Simulation summary

BaSrPt$_{2}$As$_{2}$ (P$\bar{3}$m1), under uniaxial strain of -1% in the [11$\bar{2}$0] direction; DFT (PBEsol); density of states within about 0.2 eV of the Fermi level 0.643 states/eV per atom; energy relative to the unstrained cell 0.842 meV/atom; uniaxial stress, positive in tension -1.061 GPa
TiFeH2 (Cmmm), started as Cmmm; DFT (PBE); density of states within about 0.2 eV of the Fermi level 0.659 states/eV per atom; spin polarisation near the Fermi level -8.68 %; largest spin moment on one atom 0.545 μB
Ru$_{2}$Br$_{3}$I$_{3}$ (Amm2), +1.6% biaxial (100) strain at constant perpendicular cell length; PBE+D3(BJ); density of states within about 0.2 eV of the Fermi level 0.782 states/eV per atom; energy relative to the unstrained cell 1.155 meV/atom; mean in-plane stress, positive in tension 0.498 GPa
SnSiNSb (P3m1); DFT (LDA); density of states within about 0.2 eV of the Fermi level 0.131 states/eV per atom